DFT results

When solid Ti(C15H39N4Si3)(NHtBu) (C15H39N4Si3 has SMILES C[Si](C)(C)[N-]CCN(CC[N-][Si](C)(C)C)CC[N-][Si](C)(C)C) (molecular crystal, space group Cc, 2 formula units per primitive cell, hypothetical packing copied from the Zr analogue, an ordered model of a disordered crystal) is calculated with r2SCAN-D4//rev-vdW-DF2 (remark: the same calculation in rev-vdW-DF2 missed its lab check on differences between like compounds), the electronic energy change on sublimation (no vibrational terms) is 118.7 kJ/mol, the heat of sublimation at 298 K is 116.1 kJ/mol and the dispersion component (D4) of the static energy of sublimation is 91.6 kJ/mol.

We ran r2SCAN+rVV10//rev-vdW-DF2 on solid Hf(C9H20N3)2Cl2 (C9H20N3 has SMILES CCN=C([N-]C(C)(C)C)N(C)C) (molecular lattice, sp. gr. P21/c, primitive-cell Z = 4, hypothetical packing borrowed from the Zr congener, ordered version of a disordered structure) (remark: the same calculation in rev-vdW-DF2 missed its lab check on differences between like compounds) and found that its electronic energy change on sublimation (no vibrational terms) is 170.5 kJ/mol and its subl. enthalpy (298 K, ΔE$_{static}$ − 2RT approximation) is 165.5 kJ/mol.